crystal, symmetry, method, formation energy [eV/atom]
triclinic ordered Ba1.75Sr0.25GeAs2, P1, r²SCAN, -1.09